DFT results

| formula | symmetry | system | theory | Allen–Dynes logarithmic average frequency [meV] | clean-limit London penetration depth (r2SCAN, with any spin-orbit correction) [nm] | coherence length ξ of the defect-free superconductor from r2SCAN, with any correction for spin-orbit interaction [nm] | spread of the SC gap Δ(k) over the FS (r2SCAN, incl. any SOC correction) [%] | r2SCAN λ⟨ω²⟩ with spin-orbit correction where applied [meV²] |
|---|---|---|---|---|---|---|---|---|
| V2RuSi | P4_122 | spin-orbit: if heavy | r²SCAN | 26.7 | 56 | 202 | 43 | 411 |